Calculated properties

Compound  Symmetry  Theory  Result
Sc-Fe-Ir compound Sc2FeIr9  No. 123  r²SCAN  bare plasma frequency ωpl 4.16 eV; root-mean-square Fermi velocity 3.40 ×10⁵ m/s; ρλ 11.0 ×10⁻¹⁶ Ω m²; ωp,min 3.74 eV; largest intraband plasma frequency 4.36 eV; product of resistivity and electron mean free path along the most favourable axis 9.95 ×10⁻¹⁶ Ω m²
Ta-V-Pt compound Ta2V3Pt  No. 194  r²SCAN  Ta 5d PDOS at EF (states/eV/Ta atom) 0.68; V 3d PDOS at EF (states/eV/V atom) 0.90; Pt 5d PDOS at EF (states/eV/Pt atom) 0.35
Cu2MnS3 (copper manganese sulfide)  No. 12  r²SCAN  closest Cu–S contact distance 2.24 angstrom; closest Mn–S contact distance 2.35 angstrom
La6Mg23As  Fm-3m  r²SCAN  wavelength of the reflectance dip 420 nm; reflectance at the local minimum of the reflection spectrum 57 %